## diamond(111) with a NbPt₂ overlayer
DFT (r2SCAN) results
areal energy density of the interface: 3.22 J/m²

## AlSb(110) [F4̄3m] with a ZnGeP₂(110) [I4̄2d] overlayer
r2SCAN+rVV10 with HSE06 band edges results
VBO (ZnGeP₂ relative to AlSb): -0.15 eV
CBO (ZnGeP₂ relative to AlSb): 0.16 eV

## Pb(111) on Sn-ended CaSnO3(010) (orthorhombic perovskite structure)
r2SCAN+rVV10 results
equilibrium interface separation deq: 2.33 Å

## Ge(110) with a Pd overlayer
r2SCAN with HSE06 band edges results
n-type Schottky barrier: 0.69 eV
p-type Schottky barrier: -0.04 eV
expt.: Pd on Ge: Schottky barrier for electrons 0.463 eV (single crystal, (111) face, 2.5e+15 carriers per cm³, 298 K, Sb-doped n-type, mean of Gaussian distribution over contacts, C-V)

## Ag(111) [Fm3̄m]/NiTiO₃(0001) [R3̄]
r2SCAN+rVV10 with HSE06 band edges results
remark: this method failed a lab check: a barrier's change between two metals on one substrate
n-type Schottky barrier: 1.73 eV
p-type Schottky barrier: 2.43 eV

## β-Al0.5Ga1.5O3/β-AlIn0.5Ga0.5O3 on β-AlIn0.5Ga0.5O3(010)
a dielectric-dependent hybrid with spin–orbit coupling results
remark: this method failed a lab check: barrier for holes
VBO (β-Al₀.₅Ga₁.₅O₃ relative to β-AlIn₀.₅Ga₀.₅O₃): 0.174 eV

## 6H-SiC(0001̄) with a Ni₃Sn₄ overlayer
r2SCAN with HSE06 band edges results
remark: this method failed its lab check
n-type Schottky barrier: 1.42 eV
p-type Schottky barrier: 1.49 eV

## Ru(0001) on SnO(001) (litharge structure)
r2SCAN+rVV10 results
equilibrium interface separation deq: 2.35 Å

## SnSe monolayer/Al(110)
r2SCAN+rVV10 with HSE06 band edges results
remark: the sheet didn't stay whole; this method failed a lab check: a barrier's change between two contacts, against spectra
n-type Schottky barrier: 0.572 eV
p-type Schottky barrier: 0.973 eV

## Fe₃Nb on top of a-SiO₂
r2SCAN with HSE06 band edges results
remark: a learned potential made the glass; doubtful
p-type Schottky barrier: 5.348 eV

## Cu₃Au(111) on LaAlO₃(101̄0)
r2SCAN+rVV10 with HSE06 band edges results
n-type Schottky barrier: 2.04 eV

## monolayer WSSe (Se side down) on Ag(111)
r2SCAN+rVV10 results
rigid work of separation: 0.607 J/m²
interfacial separation d_int: 2.893 Å
WF of the contact: 4.617 eV
vacuum level (VL) shift due to the added sheet: 0.117 eV

## amorphous Be0.9Lu0.1O0.64N0.27 on GaN
r2SCAN with hybrid band edges results
remark: a learned potential made the glass
valence band offset (VBO, barrier for holes): 0.454 eV

## V₃B₄(110) [Immm]/Sc₂Si₂O₇(010) [C2/m]
r2SCAN+rVV10 results
remark: this method failed a lab check: work of separation
work of separation: 1.85 J/m²

## Cmce Ga(100) on Fm-3m SrSe(100)
r2SCAN+rVV10 with HSE06 band edges results
remark: this method failed a lab check: a barrier's change between two metals on one substrate
n-type Schottky barrier: 1.26 eV
p-type Schottky barrier: 1.68 eV

## RuAl(111) [Pm3̄m]/V₂O₅(001) [P2₁/m]
r2SCAN+rVV10 with HSE06 band edges results
remark: this method failed a lab check: a barrier's change between two metals on one substrate
n-type Schottky barrier: 0.30 eV
p-type Schottky barrier: 2.53 eV

## Ti2Pd on diamond(001)
DFT (r2SCAN) results
areal energy density of the interface: 2.75 J/m²

## Si₂N₂O(110) [Cmc2₁]/W(100) [Im3̄m]
r2SCAN+rVV10 results
remark: this method missed its lab check
out-of-plane static εr of the film: 5.94

## Pt₂Si(112) [I4/mmm]/La₂O₃(110) [Ia3̄]
r2SCAN+rVV10 results
remark: this method failed a lab check: work of separation
work of separation: 1.50 J/m²

## SiO₂(amorphous)/HfO₂(largely crystalline) with a layer of 50% Ge–50% Tl mixed oxide
r2SCAN with HSE06's opening results
remark: a learned potential made the glass
calculated band gap Eg of the slab: 4.162 eV

## crystalline ZrC on top of a-HfO₂, with 4.5 O/nm² at the interface
DFT (r2SCAN) results
remark: a learned potential made the glass
work function of the separated electrode: 4.574 eV

## Ge(111) [Fd3̄m]/PbF₂(111) [Fm3̄m]
r2SCAN+rVV10 results
closest atomic contact across the interface: 3.16 Å

## a-Al₂Hf₂O₇ deposited on InGaAs₂
dielectric-dependent PBE0 results
remark: a learned potential made the glass; this method failed its lab check
calculated insulator band gap: 6.642 eV

## Ti₂Se(100) [Pnnm]/BaTiF₆(101̄0) [R3̄m]
r2SCAN+rVV10 results
remark: this method failed a lab check: work of separation
work of separation: 0.96 J/m²

## CuCrO₂(112̄0) [R3̄m] with a SiS₂(110) [Ibam] overlayer
r2SCAN+rVV10 with HSE06 band edges results
VBO (SiS₂ relative to CuCrO₂): -1.91 eV
CBO (SiS₂ relative to CuCrO₂): -1.29 eV

## F-43m ZnTe(110) on I-42d CuAlTe2(110), fit 2
r2SCAN+rVV10 results
remark: this method missed its lab check
VBO (ZnTe relative to CuAlTe₂): -0.32 eV
CBO (ZnTe relative to CuAlTe₂): -0.30 eV

## Ti₆Ge₅(010) [Ibam]/Ca₂Sn(001) [Pnma]
r2SCAN+rVV10 with HSE06 band edges results
remark: this method failed a lab check: a barrier's change between two metals on one substrate
n-type Schottky barrier: 0.39 eV
p-type Schottky barrier: -0.01 eV

## crystalline Ni₃W on top of a-ZrO₂, with 4.5 O/nm² at the interface
DFT (r2SCAN) results
remark: a learned potential made the glass; this method failed its lab check
WF_eff: 4.630 eV

## ZrRuSi on O-terminated diamond(001)
DFT (r2SCAN) results
areal energy density of the interface: -4.97 J/m²

## P6/mmm ThNi2(10-10) on P-4m2 InGaP2(100) [zincblende (110)]
r2SCAN+rVV10 results
closest atomic contact across the interface: 2.21 Å
interface dipole potential: 0.08 eV

## SiO₂(amorphous)/HfO₂(largely crystalline) with a layer of 75% Ac–25% Y mixed oxide
DFT (r2SCAN) results
remark: a learned potential made the glass
change in threshold voltage: -0.555 V
thickness increase: 3.167 Å
relative energy per cation (crystalline oxide = 0): -0.505 eV

## largely disordered Tl₃Nb on top of a-HfO₂, with 2 O/nm² at the interface
DFT (r2SCAN) results
remark: a learned potential made the glass; this method failed its lab check
WF_eff: 4.270 eV